Computed values

* tetragonal MoPt5 [P4/mmm, #123]: optB86b-vdW electronic DOS in a window of about ±0.2 eV centered on the Fermi energy 1.202 states/eV per atom
* Re3Co [P63/mmc]: GGA-PBEsol electronic DOS in a window of about ±0.2 eV centered on the Fermi energy 0.918 states/eV per atom
* rhombohedral Ti2Mo3 [R-3m, #166], cell parameters taken from V2Mo3: GGA-PBEsol electronic DOS in a window of about ±0.2 eV centered on the Fermi energy 0.869 states/eV per atom
* MnFePd2Ni4 [P4/mmm], +0.5% biaxial strain in the (001) plane: GGA-PBEsol electronic DOS in a window of about ±0.2 eV centered on the Fermi energy 0.701 states/eV per atom, DOS spin polarization near EF -39.60 %, largest on-site spin moment 3.437 Bohr magnetons, ΔE vs. the undeformed cell 0.373 meV per atom, mean biaxial stress (tension positive) 1.273 GPa
* tetragonal Y3Cu2Au [P4/mmm, #123]: r²SCAN electronic DOS in a window of about ±0.2 eV centered on the Fermi energy 0.527 states/eV per atom
* monoclinic NiCu2 [C2/m, #12], P = 16 GPa: HSE electronic DOS in a window of about ±0.2 eV centered on the Fermi energy 0.338 states/eV per atom
* tetragonal Pt3HgIn2 [P4/mmm, #123], biaxial ε∥ = +3%, (001) plane: GGA-PBEsol electronic DOS in a window of about ±0.2 eV centered on the Fermi energy 0.447 states/eV per atom, mean biaxial stress (tension positive) 0.403 GPa
* hexagonal AgMnS2 [P63/mmc, #194]: PBEsol+SOC electronic DOS in a window of about ±0.2 eV centered on the Fermi energy 0.403 states/eV per atom, largest on-site spin moment 2.049 Bohr magnetons, max. abs. orbital moment on a single atom 0.009 Bohr magnetons
* orthorhombic CoZrNi2Si4 [Pmm2, #25]: r²SCAN electronic DOS in a window of about ±0.2 eV centered on the Fermi energy 0.471 states/eV per atom
* MoTe2 [C2/m]: LDA electronic DOS in a window of about ±0.2 eV centered on the Fermi energy 0.326 states/eV per atom, polycrystalline shear modulus in the Voigt-Reuss-Hill approximation 21.77 GPa, isotropic Young's modulus in the Voigt–Reuss–Hill (VRH) scheme 56.03 GPa, Poisson's ratio (Voigt–Reuss–Hill average) 0.287
* cubic Mn2CoGe [F-43m, #216]: GGA-PBEsol (remark: doubtful) electronic DOS in a window of about ±0.2 eV centered on the Fermi energy 0.836 states/eV per atom, mean Fermi velocity ⟨vF⟩ 1.232 10⁵ m/s, DOS spin polarization near EF 97.02 %, polycrystalline shear modulus in the Voigt-Reuss-Hill approximation 89.96 GPa, isotropic Young's modulus in the Voigt–Reuss–Hill (VRH) scheme 237.4 GPa, elastic stiffness coefficient c11 277.9 GPa
* tetragonal TaTiNb4Ge4 [P4/m, #83]: GGA-PBEsol electronic DOS in a window of about ±0.2 eV centered on the Fermi energy 0.559 states/eV per atom
* tetragonal TaSn [I4/mmm, #139], cell parameters taken from VSn: vdW-DF-cx electronic DOS in a window of about ±0.2 eV centered on the Fermi energy 0.811 states/eV per atom, mean Fermi velocity ⟨vF⟩ 3.889 10⁵ m/s
* SrNiSi2 [Cmcm]: GGA-PBEsol electronic DOS in a window of about ±0.2 eV centered on the Fermi energy 0.468 states/eV per atom
* URhGa5 [P4/mmm], +2.4% uniaxial strain along [100]: r2SCAN+SOC electronic DOS in a window of about ±0.2 eV centered on the Fermi energy 0.662 states/eV per atom
* cubic Na2UBr6 [Fm-3m, #225]: HSE (remark: doubtful) electronic DOS in a window of about ±0.2 eV centered on the Fermi energy 0.912 states/eV per atom, DOS spin polarization near EF 100 %